Formula	Space group	Case	experimental value	Theory	Remark	Result
intermetallic RhCuAl₄	I422	neutral V_Cu, 24-site supercell	-	DFT (PBE)	-	average DOS within approximately ±0.4 eV of the Fermi level 0.441 states/eV per atom
niobium tungsten molybdenum sulfide (NbWMo₂S₈)	Pmm2	-	-	PET-MAD-S 1.6 (machine-learned potential)	doubtful: it includes the strain energy of another functional's geometry	enthalpy of mixing ΔH_mix from the Pmmn end members WMoS₄ and NbMoS₄ 2.389 meV/atom
anatase-type ZrO2	I41/amd	(110) surface, 5.6 Å film	ZrO2 (phase not stated): electron affinity = 2.5 eV	RPBE	-	conduction band minimum below the vacuum level 2.5 eV
BN	P6̄m2	atomically thin sheet, 3-layer-thick film	-	r2SCAN+rVV10	-	valence band maximum below the vacuum level 6.0 eV
magnesium mercury zinc telluride (MgHgZnTe₃)	P3m1	(112̄0) slab, 6.7 Å thin film	-	PBE+D3	-	conduction band minimum below the vacuum level 3.6 eV
MgZn₄SeTe₄	Imm2	-	-	DFT (PBEsol)	doubtful: it includes the strain energy of another functional's geometry	ΔHf -0.4 eV/atom
titanium niobium nitride (TiNb₂N₃)	P2₁/m	vanadium atom occupying a titanium lattice site, 1 out of 4	-	r2SCAN meta-GGA	-	cell length a 2.951 Å; lattice parameter b 5.429 Å; unit-cell edge length c 7.789 Å; ⟨d⟩ from the doped site to its 6 NNs 2.150 Å; volume change per atom -0.712 %
2H-WSSe	-	atomically thin sheet, 2-layer-thick film	-	PBE+D3(BJ)	-	CBM effective mass 0.61 m_0